First-principles data

According to Stillinger-Weber (force field), CdHgZn₆Te₈ (P3m1, #156) has a C44 of 16.68 GPa, a ν_VRH of 0.326, a polycrystalline P-wave velocity of 3.548 km/s, a transverse wave speed c_T in a polycrystalline solid of 1.802 km/s and a Debye characteristic temperature from elastic data of 194.3 K.

According to SevenNet-0 (machine-learned potential), IrSbP (P2₁/c, #14) has a lowest optical phonon frequency at Γ (imaginary shown as negative) of 47.69 cm-1.